First-principles data

According to DFT-r2SCAN, Ba2FeN2 (space group C2/m) has a VB1–VB2 splitting in the spin channel of the VBM of 0.51 eV.
At the r²SCAN+rVV10 level, Hf8CaS16 (space group #164) shows an average atomic basin volume of calcium from Bader analysis of 13.8 Å^3, an average atomic basin volume of hafnium from Bader analysis of 12.2 Å^3 and an average atomic basin volume of sulfur from Bader analysis of 28.6 Å^3.